DFT results

* gas-phase dissociative ionization e⁻ + AlMe3(OH2) → AlMe2(OH2)⁺ + CH3 + 2 e⁻: ωB97M-V//ωB97X-D3(BJ) (remark: not checked against measurements) thermochemical threshold E_th(0 K) 8.59 eV
* gas-phase dissociative ionization e⁻ + MoO2MeCl → MoO2Cl⁺ + CH3 + 2 e⁻: r²SCAN-D4//ωB97X-D3(BJ) (remark: not checked against measurements) thermochemical threshold E_th(0 K) 12.13 eV
* dissociative electron attachment to gas-phase MoCl₂(NH₂) forming NH₂⁻ and MoCl₂: CCSD(T)//ωB97X-D3(BJ) (remark: not checked against measurements) thermochemical threshold E_th(0 K) 2.97 eV
* process GeBr₂(g) + e⁻ → GeBr(g) + Br⁺(g) + 2e⁻: PBE0-D3(BJ)//ωB97X-D3(BJ) (remark: not checked against measurements) thermochemical threshold E_th(0 K) 15.21 eV
* gas-phase electron-impact dissociative ionization BCl₂(O₂CH) + e⁻ → O₂CH⁺ (rearranged) + BCl₂ + 2e⁻: r²SCAN-D4//ωB97X-D3(BJ) (remark: not checked against measurements) thermochemical threshold E_th(0 K) 12.91 eV
* dissociative electron attachment to gas-phase NiHCl yielding Cl⁻ and NiH: B2GP-PLYP-D3(BJ)//ωB97X-D3(BJ) (remark: not checked against measurements; spin-contaminated) thermochemical threshold E_th(0 K) 0.26 eV
* dissociative electron attachment to gas-phase GaF₂Cl yielding Cl⁻ and GaF₂: B2GP-PLYP-D3(BJ)//ωB97X-D3(BJ) (remark: not checked against measurements) thermochemical threshold E_th(0 K) 0.58 eV
* gas-phase ion-pair formation e⁻ + AlMe2(GeH3) → AlMe2⁺ + GeH3⁻ + e⁻: CCSD(T)//ωB97X-D3(BJ) (remark: not checked against measurements) thermochemical threshold E_th(0 K) 7.59 eV
* gas-phase ion-pair formation e⁻ + SiMe2(NHMe) → SiMe(NHMe)⁺ + CH3⁻ + e⁻: B2GP-PLYP-D3(BJ)//ωB97X-D3(BJ) (remark: not checked against measurements) thermochemical threshold E_th(0 K) 9.67 eV
* gas-phase reaction e + CrCl → Cr⁺ + Cl + 2e: r²SCAN-D4//ωB97X-D3(BJ) (remark: not checked against measurements) thermochemical threshold E_th(0 K) 11.21 eV
* the gas-phase ion-pair formation e⁻ + HfOF → HfO⁺ + F⁻ + e⁻: B2GP-PLYP-D3(BJ)//ωB97X-D3(BJ) (remark: not checked against measurements) thermochemical threshold E_th(0 K) 10.20 eV
* gas-phase dissociative electron attachment e⁻ + TiCl3(OiPr) → TiCl2(OiPr) + Cl⁻: B2GP-PLYP-D3(BJ)//ωB97X-D3(BJ) (remark: not checked against measurements) thermochemical threshold E_th(0 K) 0.66 eV
* the gas-phase dissociative electron attachment e⁻ + Al(vinyl)2 → Al(vinyl)⁻ + C2H3: CCSD(T)//ωB97X-D3(BJ) (remark: not checked against measurements) thermochemical threshold E_th(0 K) 2.07 eV
* polar dissociation of an isolated SnH₂F molecule to SnHF⁺ and H⁻ by electron impact: B2GP-PLYP-D3(BJ)//ωB97X-D3(BJ) (remark: not checked against measurements) thermochemical threshold E_th(0 K) 10.26 eV
* the gas-phase dissociative electron attachment e⁻ + Zr(OMe)4(CO) → Zr(OMe)4⁻ + CO: ωB97M-V//ωB97X-D3(BJ) (remark: not checked against measurements) thermochemical threshold E_th(0 K) 0.63 eV
* gas-phase electron–InCl₂(OSiH₃) collision process yielding the InCl(OSiH₃)⁺ fragment ion, a neutral Cl atom and 2 free electrons: CCSD(T)//ωB97X-D3(BJ) (remark: not checked against measurements) thermochemical threshold E_th(0 K) 11.61 eV
* the gas-phase dissociative electron attachment e⁻ + PhEt → CH2Ph + CH3⁻, parent molecule: ethylbenzene: B2GP-PLYP-D3(BJ)//ωB97X-D3(BJ) (remark: not checked against measurements; spin-contaminated) thermochemical threshold E_th(0 K) 3.40 eV
* gas-phase dissociative ionization e⁻ + CaMe → Ca + CH3⁺ + 2 e⁻: ωB97M-V//ωB97X-D3(BJ) (remark: not checked against measurements) thermochemical threshold E_th(0 K) 11.13 eV
* gas-phase dissociative ionization e⁻ + SbH2Et → SbH2 + C2H5⁺ + 2 e⁻: r²SCAN-D4//ωB97X-D3(BJ) (remark: not checked against measurements) thermochemical threshold E_th(0 K) 10.31 eV
* gas-phase dissociative ionization e⁻ + GaMe2(NH2) → GaMe(NH2) + CH3⁺ + 2 e⁻: ωB97M-V//ωB97X-D3(BJ) (remark: not checked against measurements) thermochemical threshold E_th(0 K) 13.03 eV
* electron-impact ion-pair dissociation of gas-phase [ZnCl₂]2 into ZnCl₂⁺ and ZnCl₂⁻: B2GP-PLYP-D3(BJ)//ωB97X-D3(BJ) (remark: not checked against measurements) thermochemical threshold E_th(0 K) 11.54 eV
* process GeF₂Br(g) + e⁻ → GeFBr(g) + F⁺(g) + 2e⁻: PBE0-D3(BJ)//ωB97X-D3(BJ) (remark: not checked against measurements) thermochemical threshold E_th(0 K) 20.52 eV
* the gas-phase dissociative ionization e⁻ + SnCl(NH2)3 → SnCl(NH2)2⁺ + NH2 + 2 e⁻: CCSD(T)//ωB97X-D3(BJ) (remark: not checked against measurements) thermochemical threshold E_th(0 K) 10.44 eV
* gas-phase dissociative ionization e⁻ + Ta(O)Me → TaMe + O⁺ + 2 e⁻: r²SCAN-D4//ωB97X-D3(BJ) (remark: not checked against measurements) thermochemical threshold E_th(0 K) 22.08 eV